Relaxed structures from a DFT study of the aqueous equilibrium [Cr(H3SiO4)(H2O)5]²⁺ ⇌ [Cr(H3SiO4)(OH)(H2O)4]⁺ + H⁺; ligand, in any protonation state: silicate

They can include metastable forms and fragments. Learned potentials proposed many of the starting structures.

A dissolved species (1 Cr, 12 H, 9 O and 1 Si atoms, charge +1, quartet), relaxed in B3LYP-D4 in a continuum of water:
23
pbc="F F F"
Cr 0.173 -0.113 -0.82
O -0.135 -0.932 0.87
Si -0.063 -0.176 2.286
O 1.359 0.615 2.485
O -1.341 0.897 2.232
O -0.185 -1.143 3.603
O 1.618 -1.473 -1.335
O 0.327 0.765 -2.695
O -1.197 -1.459 -1.642
O -1.332 1.208 -0.448
O 1.537 1.033 -0.17
H 1.655 0.921 1.584
H -1.425 1.576 2.919
H -1.036 -1.567 3.79
H 2.464 -1.344 -0.872
H 1.381 -2.408 -1.21
H -0.216 0.398 -3.413
H 1.228 0.84 -3.053
H -1.732 -1.158 -2.396
H -1.825 -1.829 -0.998
H -1.191 2.107 -0.787
H -1.498 1.291 0.528
H 1.436 1.952 -0.461

A dissolved species (1 Cr, 12 H, 9 O and 1 Si atoms, charge +1, quartet), relaxed in B3LYP-D4 in a continuum of water:
23
pbc="F F F"
Cr 0.24 -0.045 -0.799
O 0.08 -0.892 0.899
Si 0.035 -0.121 2.308
O 1.35 0.831 2.546
O -1.35 0.809 2.215
O -0.007 -1.091 3.627
O 1.869 -1.155 -1.352
O 0.298 0.773 -2.709
O -0.925 -1.579 -1.595
O -1.411 1.105 -0.454
O 1.384 1.297 -0.107
H 1.593 1.219 1.666
H -1.515 1.484 2.891
H -0.781 -1.656 3.765
H 2.699 -0.886 -0.922
H 1.796 -2.116 -1.228
H -0.52 1.18 -3.041
H 0.618 0.191 -3.42
H -1.446 -1.387 -2.392
H -1.53 -2.012 -0.969
H -1.582 1.148 0.525
H -2.229 0.77 -0.859
H 1.334 2.133 -0.595

A dissolved species (1 Cr, 12 H, 9 O and 1 Si atoms, charge +1, quartet), relaxed in B3LYP-D4 in a continuum of water:
23
pbc="F F F"
Cr 0.403 1.032 -0.294
O 0.618 -0.617 0.722
Si -0.311 -1.906 0.771
O -0.417 -2.481 -0.779
O -1.8 -1.379 1.286
O 0.212 -3.157 1.687
O 0.82 2.076 1.415
O 0.263 2.622 -1.306
O -1.567 1.103 0.222
O -0.004 -0.067 -1.965
O 2.401 0.966 -0.732
H -1.022 -3.205 -1.002
H -2.555 -1.986 1.322
H 0.222 -3.06 2.652
H 1.245 1.545 2.111
H 1.37 2.87 1.303
H -0.32 3.292 -0.917
H -2.182 1.336 -0.493
H -1.9 0.264 0.632
H -0.699 0.289 -2.542
H -0.232 -1.013 -1.778
H 2.664 1.401 -1.561
H 2.793 0.076 -0.751

A dissolved species with 12 outer waters (1 Cr, 36 H, 21 O and 1 Si atoms, charge +1, quartet), relaxed in B3LYP-D4 in a continuum of water:
59
pbc="F F F"
Cr 0.296 0.504 -0.526
O -0.059 -0.138 1.268
Si -0.018 0.785 2.593
O 1.444 1.505 2.787
O -1.214 1.904 2.381
O -0.254 -0.096 3.959
O 1.741 -0.872 -0.731
O 0.483 1.146 -2.464
O -1.026 -0.895 -1.255
O -1.204 1.864 -0.351
O 1.553 1.845 0.091
H 1.757 1.769 1.882
H -1.25 2.702 2.968
H -1.121 -0.583 4.009
H 2.602 -0.673 -1.184
H 1.936 -1.448 0.063
H -0.374 1.101 -2.96
H 1.121 0.636 -3.03
H -0.767 -1.351 -2.097
H -1.337 -1.562 -0.612
H -1.389 2.033 0.605
H -2.077 1.601 -0.783
H 1.197 2.734 -0.063
O 1.628 -2.154 3.872
H 1.233 -2.96 4.236
H 0.94 -1.459 3.986
O 2.083 -0.4 -3.986
H 2.357 -0.045 -4.846
H 2.895 -0.428 -3.424
O 2.335 -2.529 1.249
H 2.038 -2.377 2.182
H 1.997 -3.407 1.017
O -2.59 -1.442 3.778
H -2.437 -1.811 2.879
H -2.669 -2.214 4.36
O -1.764 -2.122 1.174
H -1.336 -2.989 1.233
H -1.043 -1.433 1.293
O -0.332 -1.74 -3.706
H 0.585 -1.423 -3.873
H -0.38 -2.645 -4.049
O -1.827 0.615 -3.825
H -1.48 -0.287 -4.002
H -2.006 1.007 -4.693
O 4.037 2.046 -0.822
H 3.093 1.986 -0.485
H 4.056 2.826 -1.396
O -4.124 -1.005 0.07
H -4.657 -1.703 -0.34
H -3.345 -1.469 0.444
O -3.423 1.135 -1.56
H -3.678 0.317 -1.069
H -3.003 0.836 -2.395
O 3.996 -0.295 -2.073
H 4.147 0.604 -1.665
H 4.787 -0.825 -1.898
O -1.287 4.052 4.012
H -0.701 4.765 3.71
H -2.165 4.463 4.06
